DFT results

monoclinic zirconia (space group P21/c), Ru_i by DD-RSH-CAM (remark: further charges may be stable) → (1+/0) defect level above the top of the valence band 4.57 eV, (1+/0) defect level below the bottom of the conduction band 1.70 eV, (0/2-) defect level above the top of the valence band 5.45 eV, (0/2-) defect level below the bottom of the conduction band 0.82 eV
Ba5Bi3O (space group I4/mcm), (101) surface, half a layer of Ba termination above Bi, pattern: 1 of 2 that end so, from the bulk band edges by HSE06 → ionization potential 2.39 eV
half-Heusler PtSnZr, (111) surface, Zr termination above Pt, from the bulk band edges by HSE06 → ionization potential 3.69 eV
AuPS4 (space group P-1), O_S, site multiplicity 2, Wyckoff letter i, coordinates 0.19, 0.77, 0.48 by r²SCAN+rVV10 with HSE06 band edges → unpaired electron number in the q = 0 state 0.00, unpaired electron number in the q = -1 state 1
ε-NiIn (space group P6/mmm), (0001) surface, ending in half a plane of In over Ni3In by r²SCAN → perpendicular relaxation of the outermost indium atoms away from the slab's central plane -0.12 Å
PtYZn (space group Pnma), (001) surface, Y termination above Pt by r²SCAN → perpendicular relaxation of the outermost yttrium atoms away from the slab's central plane -0.13 Å
Be0.967Ag0.033Se (space group F-43m), random alloy by r²SCAN (remark: Its Ag was calculated without spin, though such an ion may have a moment. In our three tests the state with spin was the lower, so these values may be a wrong state's) → volume 17.5 A^3/atom
Cu(ClO4)2·8H2O (space group P21/c) by r²SCAN+rVV10 → H–O nearest-neighbor distance 0.97 Å, Cl–O nearest-neighbor distance 1.43 Å, Cu–O nearest-neighbor distance 1.94 Å
BiCuOSe (bismuth copper oxyselenide) (space group P4/nmm), V_Cu, optimal growth conditions for forming the defect by r²SCAN with HSE06 band edges → defect formation enthalpy with the Fermi energy at midgap -0.03 eV
bixbyite yttrium oxide, Cl_O, optimal growth conditions for forming the defect by r²SCAN with HSE06 band edges (remark: further charges may be stable) → defect formation enthalpy with the Fermi energy at midgap 0.01 eV
M'-lutetium tantalate, Lu_Ta by HSE06 → (0/1-) defect level above the top of the valence band 1.18 eV, (0/1-) defect level below the bottom of the conduction band 4.57 eV, (1-/2-) defect level above the top of the valence band 1.46 eV, (1-/2-) defect level below the bottom of the conduction band 4.29 eV
Cu2MgS4Si (space group I-42m), V_Si by HSE06 → (2+/1+) defect level above the top of the valence band 0.46 eV, (2+/1+) defect level below the bottom of the conduction band 2.51 eV, (1-/2-) defect level above the top of the valence band 1.42 eV, (1-/2-) defect level below the bottom of the conduction band 1.55 eV, (2-/3-) defect level above the top of the valence band 1.96 eV, (2-/3-) defect level below the bottom of the conduction band 1.02 eV
Tb2CoGa8 (space group P4/mmm), (100) surface, ending in Tb2CoGa3 over 5 Ga and, on the other side, ending in 5 Ga over Tb2CoGa3 by r²SCAN → surface energy averaged over both terminations 1.08 J/m², mean tensile surface stress averaged over in-plane directions 2.0 N/m
Zr4TaN4 (space group I4/m), neutral Ta vacancy, Ta-rich by r²SCAN → ΔEf 2.44 eV
SiPF (space group R3m) by r²SCAN+rVV10 → distance to the convex hull 81 meV per atom, cohesive energy Ec 4.52 eV atom⁻¹, density ρ 2.27 g/cm³
Pd2OCl2 (space group I41/amd), (101) surface, ending in Cl over Pd, from the bulk band edges by r²SCAN → conduction band minimum below the vacuum level 5.58 eV